Simulation summary

When TiTaMnNi (F-43m) is calculated with r2SCAN meta-GGA, the min. optical phonon freq. at Γ (imag. as negative) is 176.5 1/cm.
When Cs$_{2}$CdZnF$_{6}$ (Fm-3m) is calculated with evGW0@r2SCAN, the calculated band-gap energy is 7.28 eV.
When TlSe-type InGaTe2 (I4/mcm) (-2% biaxial strain in the (110) plane) is calculated with DFT (PBEsol), the E$_{strained}$ − E$_{unstrained}$ is 5.197 meV per atom and the direction-averaged in-plane stress σ$_{ip}$ (positive for tension) is -1.520 GPa.
We ran r2SCAN meta-GGA on Sc2NbVO7 (Cm) (remark: doubtful) and found that its CBM effective mass is 1.29 m0.
We ran r2SCAN meta-GGA on RbMg$_{3}$ZnPAs$_{2}$ (Pmm2) (remark: doubtful) and found that its hole conductivity effective mass (directional harmonic mean) is 0.569 m0.
We ran DFT-LDA on InGa$_{2}$AlSb$_{4}$ (R3m) and found that its polycrystalline shear modulus in the Voigt-Reuss-Hill approximation is 28.76 GPa, its Hill Young's modulus E$_{H}$ is 73.01 GPa, its C11 is 94.09 GPa, its C12 is 34.38 GPa, its C13 is 28.41 GPa and its C33 is 104.2 GPa.
When K$_{2}$AgSb (Cmcm) (-2.25% [100] uniaxial strain, lateral dimensions fixed) is calculated with HSE06 hybrid DFT, the calculated min. direct gap is 1.939 eV, the E$_{strained}$ − E$_{unstrained}$ is 2.300 meV per atom and the uniaxial stress (tension positive) is -0.927 GPa.
When Hf$_{2}$Nb$_{2}$In (I4/mmm) is calculated with HSE12+SOC, the average volume per atom is 20.3 A^3/atom.
We ran rMS-RPBEl on D03 triiron silicide (uniaxial strain ∥ [110]: -2.4%) and found that its electronic density of states near the Fermi level (within about 0.2 eV) is 0.750 states/eV per atom, its average Fermi velocity is 2.757 10⁵ m/s, its electron spin polarization in an energy window around E$_{F}$ is -9.88 %, its largest local spin magnetic moment μ$_{spin}$ is 2.533 Bohr magnetons, its E$_{strained}$ − E$_{unstrained}$ is 6.118 meV per atom and its uniaxial stress (tension positive) is -5.912 GPa. In the lab, unstrained Fe3Si (DO3, Fm-3m) shows an ordered moment of 2.3 μB (for Fe, B site, neutron diffraction).
We ran DFT (PBEsol) on Ba$_{2}$P (I4/mmm) (remark: without LO-TO splitting) and found that its highest-frequency Γ mode without LO–TO splitting is 224 1/cm.
When Ti$_{7}$TaC$_{4}$ (R3m) is calculated with MACE-MPA-0 (machine-learned potential), the min. optical phonon freq. at Γ (imag. as negative) is 144.5 1/cm.
We ran HSEsol+SOC on ordered Cd$_{0.25}$Hg$_{0.75}$O (Pm) (ε$_{biax}$ = -1% in the (010) plane) and found that its calculated band-gap energy is 1.39 eV.